{"formula": "fourth transition state in the aqueous cleavage of the Si-N bond of Si(OSiH3)2(NH2)-NHSiH3 (a cluster model of silicon oxynitride) by HF2⁻", "case": "3 further explicit waters, etchant at 1 mol/L, associative path; at this point: H transfer", "xc": "B3LYP-D4/C-PCM", "distance between the central Si and the leaving N [Å]": 2.026, "unsigned wavenumber of the imaginary mode [cm^-1]": 911}
{"formula": "TS3 of the aqueous Si(OH)3-NHSiH3 + HF2⁻ reaction (Si–N cleavage, cluster model of SiN_x)", "case": "3 further explicit waters, etchant at 1 mol/L, associative path; at this point: Si-N breaks", "xc": "B3LYP-D4/C-PCM", "distance between the central Si and the leaving N [Å]": 2.800, "unsigned wavenumber of the imaginary mode [cm^-1]": 77}
{"formula": "first transition state in the aqueous cleavage of the Si-N bond of Si(NH2)3-NHSiH3 (a cluster model of silicon nitride) by H3PO4 with H3O⁺", "case": "3 further explicit waters, etchant at 1 mol/L, its parts already together, associative path; at this point: Si-O forms", "xc": "B3LYP-D4/C-PCM", "distance between the central Si and the leaving N [Å]": 1.685, "unsigned wavenumber of the imaginary mode [cm^-1]": 90, "Si···O distance for the bond being formed [Å]": 2.400, "angle of the bond being formed to the leaving-group bond [degrees]": 78}
{"formula": "first transition state in the aqueous cleavage of the Si-N bond of Si(NHSiH3)2(NH2)-NH2 (a cluster model of silicon nitride) by HF with H3O⁺", "case": "3 further explicit waters, etchant at 1 mol/L, its parts already together, associative path; at this point: Si-F forms and 2 H transfers", "xc": "B3LYP-D4/C-PCM", "distance between the central Si and the leaving N [Å]": 1.897, "unsigned wavenumber of the imaginary mode [cm^-1]": 164, "Si···F distance for the bond being formed [Å]": 2.361, "angle of the bond being formed to the leaving-group bond [degrees]": 172}
{"formula": "fifth intermediate in the aqueous cleavage of the Si-N bond of Si(NH2)3-NHSi(OH)3 (a cluster model of silicon nitride) by HF with H3O⁺", "case": "3 further explicit waters, etchant at 1 mol/L, its parts already together, associative path; at this point: adduct", "xc": "B3LYP-D4/C-PCM", "distance between the central Si and the leaving N [Å]": 2.022}
{"formula": "fourth intermediate in the aqueous cleavage of the Si-N bond of Si(NHSiH3)3-NH2 (a cluster model of silicon nitride) by water (helped by H3PO4)", "case": "3 further explicit waters, etchant at 1 mol/L, associative path; at this point: adduct", "xc": "B3LYP-D4/C-PCM", "distance between the central Si and the leaving N [Å]": 1.992}
{"formula": "fourth intermediate in the aqueous cleavage of the Si-N bond of Si(NH2)2(OH)-NHSiH3 (a cluster model of silicon nitride) by HF with H3O⁺", "case": "3 further explicit waters, etchant at 1 mol/L, its parts already together, associative path; at this point: adduct", "xc": "B3LYP-D4/C-PCM", "distance between the central Si and the leaving N [Å]": 1.956, "Si-F bond length (entering group) [Å]": 1.704, "new bond–leaving group bond angle [degrees]": 88}
{"formula": "first transition state in the aqueous cleavage of the Si-N bond of Si(OPO(OH)2)(OH)2-NHSiH3 (a cluster model of nitride in phosphoric acid) by F⁻", "case": "3 further explicit waters, etchant at 1 mol/L, associative path; at this point: Si-F forms and H transfer", "xc": "B3LYP-D4/C-PCM", "distance between the central Si and the leaving N [Å]": 1.705, "unsigned wavenumber of the imaginary mode [cm^-1]": 154, "Si···F distance for the bond being formed [Å]": 2.219, "angle of the bond being formed to the leaving-group bond [degrees]": 80}